Calculated properties

| crystal | space group | system | method | result |
|---|---|---|---|---|
| Al<sub>2</sub>PSb | No. 115 | P = 2 GPa | DFT-PBEsol | lowest ω<sub>opt</sub>(Γ) (< 0 if imaginary) 83.47 cm-1; lattice thermal conductivity at 300 K, averaged over x, y and z 30.60 W m⁻¹ K⁻¹; lattice thermal conductivity perpendicular to the c axis at 300 K 34.13 W m⁻¹ K⁻¹; c-axis lattice thermal conductivity at 300 K 23.54 W m⁻¹ K⁻¹; directionally averaged lattice thermal conductivity at 300 K without isotope scattering 31.21 W m⁻¹ K⁻¹ |
| Al<sub>2</sub>AsSb | No. 115 | uniaxial strain ∥ [001]: +1.2% | DFT-PBEsol | lowest ω<sub>opt</sub>(Γ) (< 0 if imaginary) 74.09 cm-1; lattice thermal conductivity at 300 K, averaged over x, y and z 35.80 W m⁻¹ K⁻¹; lattice thermal conductivity perpendicular to the c axis at 300 K 37.61 W m⁻¹ K⁻¹; c-axis lattice thermal conductivity at 300 K 32.17 W m⁻¹ K⁻¹; directionally averaged lattice thermal conductivity at 300 K without isotope scattering 36.40 W m⁻¹ K⁻¹ |
| ZnMgSe<sub>2</sub> | No. 166 | - | SevenNet-l3i5 (machine-learned potential) | lowest ω<sub>opt</sub>(Γ) (< 0 if imaginary) 41.62 cm-1 |
| CuTi | No. 156 | - | PET-OMAD-S (machine-learned potential) | lowest ω<sub>opt</sub>(Γ) (< 0 if imaginary) 87.35 cm-1 |